{"compound": "bare (100)-oriented silicon surface with asymmetric dimers in a primitive (2×2) pattern", "system": "C atom (in C9H24HfN3; bonded to 2 H, N and C; one of 3 alike) of the adsorbed product of the step Hf(NEtMe)4 → Hf(NEtMe)3* + NEtMe*, areal coverage of 0.85 per square nanometer", "method": "PBEsol ΔSCF on r²SCAN+rVV10 geometries", "remark": "its lab check passed, but had no case like this; the product may have lower forms", "carbon 1s ionisation energy referred to the adsorbate-free surface's vacuum level after calibration against a single measured line [eV]": 290.88}
{"compound": "amorphous HfO2 with 6.7 OH per nm²", "system": "C atom (bonded to 2 H, O and C) of intact adsorbed SiMe3(OEt), coverage 0.84 per nm²", "method": "HSE06 ΔSCF on r²SCAN+rVV10 geometries", "remark": "its lab check passed, but had no case like this; one small patch, and a learned potential made the glass", "carbon 1s ionisation energy referred to the adsorbate-free surface's vacuum level after calibration against a single measured line [eV]": 291.18}
{"compound": "a-SiO2 functionalized with OH at 4.1 groups/nm²", "system": "C atom (in a molecule with no bond to the surface; bonded to 3 H and Si; one of 3 alike) of intact adsorbed SiMe3(OEt), areal coverage of 0.69 per square nanometer", "method": "r²SCAN ΔSCF on r²SCAN+rVV10 geometries", "remark": "its lab check passed, but had no case like this; one small patch, and a learned potential made the glass; the surface is metastable, as it has a lower form", "carbon 1s ionisation energy referred to the adsorbate-free surface's vacuum level after calibration against a single measured line [eV]": 289.46}
{"compound": "pristine molybdenum (110) substrate", "system": "C atom (in C8H13Pt; bonded to H, 2 C and Pt, and to Mo of the surface) of the adsorbed product of the step Pt(MeCp)Me3 → Pt(MeCp)Me2* + Me*, areal coverage of 0.89 per square nanometer", "method": "PBEsol ΔSCF on r²SCAN+rVV10 geometries", "remark": "its lab check passed, but had no case like this; the product may have lower forms", "C 1s binding energy (referenced to the Fermi level, calibrated to one measured line) [eV]": 284.52}
{"compound": "bare RuAl(110) surface", "system": "C atom (bonded to 3 F, and to Ru of the surface) of intact adsorbed CF3, areal coverage of 1.00 per square nanometer", "method": "PBEsol ΔSCF on r²SCAN+rVV10 geometries", "remark": "its lab check passed, but had no case like this; at best metastable, as a reacted form is lower", "C 1s binding energy (referenced to the Fermi level, calibrated to one measured line) [eV]": 289.25}
{"compound": "pristine cobalt (0001) substrate", "system": "C atom (in C2H5; bonded to 2 H and C, and to 3 Co of the surface) of reacted AlEt3 (split into C4H10Al (on Co) and C2H5 (on Co)), areal coverage of 1.19 per square nanometer", "method": "PBEsol ΔSCF on r²SCAN+rVV10 geometries", "remark": "its lab check passed, but had no case like this; other products may be lower", "C 1s binding energy (referenced to the Fermi level, calibrated to one measured line) [eV]": 284.30}
{"compound": "pristine α-Al2O3(0001)", "system": "C atom (bonded to 2 H and 2 C) of intact adsorbed EtCOOH, areal coverage of 0.73 per square nanometer", "method": "HSE06 ΔSCF on r²SCAN+rVV10 geometries", "remark": "at best metastable, as a reacted form is lower", "carbon 1s ionisation energy referred to the adsorbate-free surface's vacuum level after calibration against a single measured line [eV]": 291.32}
{"compound": "Ru(0001)-(2×2) with 0.25 ML of O in hcp sites", "system": "C atom (bonded to 3 H and C; 1.6 Å above the adsorbate-free surface's top heavy atom) of intact adsorbed C2H6, areal coverage of 0.99 per square nanometer", "method": "PBEsol ΔSCF on r²SCAN+rVV10 geometries", "C 1s binding energy (referenced to the Fermi level, calibrated to one measured line) [eV]": 284.02}
{"compound": "pristine iridium (111) substrate", "system": "C atom (in C4O4W; bonded to O and W, and to Ir of the surface) of reacted W(CO)6 (split into C4O4W (on Ir) and 2 × CO (on Ir)), areal coverage of 0.98 per square nanometer", "method": "RPBE ΔSCF on r²SCAN+rVV10 geometries", "remark": "its lab check passed, but had no case like this; other products may be lower", "C 1s binding energy (referenced to the Fermi level, calibrated to one measured line) [eV]": 285.33}
{"compound": "pristine rhodium (111) substrate", "system": "C atom (in CH3AlCl; bonded to 3 H and Al) of reacted AlMe2Cl (split into CH3AlCl (on Rh) and CH3 (on Rh)), areal coverage of 1.01 per square nanometer", "method": "PBEsol ΔSCF on r²SCAN+rVV10 geometries", "remark": "its lab check passed, but had no case like this; other products may be lower", "C 1s binding energy (referenced to the Fermi level, calibrated to one measured line) [eV]": 283.14}
{"compound": "bare NiAl(110) surface", "system": "C atom (bonded to 3 H and C; one of 2 alike) of intact adsorbed AlMe2(OiPr), areal coverage of 1.08 per square nanometer", "method": "r²SCAN ΔSCF on r²SCAN+rVV10 geometries", "remark": "its lab check passed, but had no case like this", "C 1s binding energy (referenced to the Fermi level, calibrated to one measured line) [eV]": 284.55}
{"compound": "pristine tungsten (110) substrate", "system": "C atom (in C10H10Hf; bonded to H, 2 C and Hf; one of 7 alike) of reacted HfCp2Me2 (split into C10H10Hf (on W) and 2 × CH3 (on W)), areal coverage of 0.88 per square nanometer", "method": "PBEsol ΔSCF on r²SCAN+rVV10 geometries", "remark": "its lab check passed, but had no case like this; other products may be lower", "C 1s binding energy (referenced to the Fermi level, calibrated to one measured line) [eV]": 284.71}
{"compound": "uncovered (111) face of CoSi2 with a terminal silicon–cobalt–silicon trilayer", "system": "C atom (in C5O5W; bonded to O and W; one of 5 alike) of reacted W(CO)6 (split into C5O5W (on Co and Si) and CO (on Co)), areal coverage of 0.91 per square nanometer", "method": "r²SCAN ΔSCF on r²SCAN+rVV10 geometries", "remark": "its lab check passed, but had no case like this; other products may be lower", "C 1s binding energy (referenced to the Fermi level, calibrated to one measured line) [eV]": 286.02}
{"compound": "β-Si3N4(0001) surface with 6.0 NH2 and 6.0 NH groups per nm²", "system": "C atom (in C2H7GaN; bonded to 3 H and C) of the adsorbed product of the step N-GaEt2* + NH3 → N-GaEt(NH2)* + C2H6 (earlier: GaEt3 binds at N-H and loses Et as C2H6), areal coverage of 0.67 per square nanometer", "method": "HSE06 ΔSCF on r²SCAN+rVV10 geometries", "remark": "its lab check passed, but had no case like this; the product may have lower forms", "carbon 1s ionisation energy referred to the adsorbate-free surface's vacuum level after calibration against a single measured line [eV]": 288.88}
{"compound": "gaseous tricarbonyl(methylcyclopentadienyl)manganese (Mn(MeCp)(CO)3)", "system": "C atom (bonded to 3 C and Mn), isolated molecular species", "method": "r²SCAN ΔSCF on r²SCAN+rVV10 geometries", "remark": "its lab check passed, but lacked some of these elements", "C 1s core ionization energy (vacuum-level reference, calibrated using one measured peak) [eV]": 291.28, "C 1s chemical shift referenced to the carbon atom bonded to 4 H in the free CH4 molecule [eV]": 0.44, "initial-state contribution to the C 1s core-level shift relative to C bonded to 4 H in gas-phase CH4 [eV]": 2.09, "final-state contribution to the C 1s core-level shift relative to C bonded to 4 H in gas-phase CH4 [eV]": -1.65}
{"compound": "bare (010) surface of NiSi (space group Pnma, b < a and b < c)", "system": "C atom (bonded to 3 H and S) of intact adsorbed MeSH, areal coverage of 0.89 per square nanometer", "method": "r²SCAN ΔSCF on r²SCAN+rVV10 geometries", "remark": "its lab check passed, but had no case like this; the thin slab distorts; the surface is metastable, as it has a lower form; at best metastable, as a reacted form is lower", "C 1s binding energy (referenced to the Fermi level, calibrated to one measured line) [eV]": 285.47}
{"compound": "bare InP(110) surface", "system": "C atom (bonded to 2 O and C) of intact adsorbed acetic acid, areal coverage of 0.68 per square nanometer", "method": "HSE06 ΔSCF on r²SCAN+rVV10 geometries", "remark": "its lab check passed, but had no case like this; less sure, as electrons probably drifted into a level that the hole pulls down", "carbon 1s ionisation energy referred to the adsorbate-free surface's vacuum level after calibration against a single measured line [eV]": 294.08}
{"compound": "gaseous trimethoxy(methyl)silane (SiMe(OMe)3)", "system": "C atom (bonded to 3 H and O; one of 3 alike), isolated molecular species", "method": "RPBE ΔSCF on r²SCAN+rVV10 geometries", "C 1s core ionization energy (vacuum-level reference, calibrated using one measured peak) [eV]": 292.08, "C 1s chemical shift referenced to the carbon atom bonded to 4 H in the free CH4 molecule [eV]": 1.24}